Crystal; Symmetry; Case; Theory; Electron work function [eV]
V2CrGe; P42/mmc; (001) surface, ending in V2Ge over Cr; r2SCAN meta-GGA; 4.43
LaMgPtGe2(101) surface; I-4m2; half a plane of La termination above Pt; r2SCAN meta-GGA; 2.81
CoGa3(001) surface; P4_2/mnm; Ga termination above Ga; r2SCAN meta-GGA; 4.12
SmRh2B2C(001) surface; I4/mmm; B termination above 2 Rh; r2SCAN meta-GGA; 5.57
GdTe; Fm-3m; (110) surface, ending in GdTe over GdTe; r²SCAN+rVV10; 2.99
CaIr3Si7; R-3c; (10-11) surface, ending in half a plane of IrSi over Si; r2SCAN meta-GGA; 4.38
HgSn3SbP(100) surface; P2_1/m; Sn termination above Hg; r²SCAN+rVV10; 4.04
ScTiCu4Ga2; P4/mmm; (101) surface, ending in Cu over ScTi; r2SCAN meta-GGA; 3.70